Computed values

DFT (PBEsol) run on Pb4Sn4Se2TeS5 (Pm, No. 6) finished: formation energy referenced to the R3m phases of Pb2Sn2SeTe3 and Pb2Sn2SeS3 = 13.38 meV atom⁻¹